First-principles data

According to HSE, triclinic AgTiO3 (silver titanium oxide) (P-1) has a sizes of the largest moments within atomic spheres (Ag) of 0.42 μB.
At the HSE level, orthorhombic Mg3Al7Si4O22 (Amm2) shows a sizes of the largest moments within atomic spheres (O) of 0.81 μB.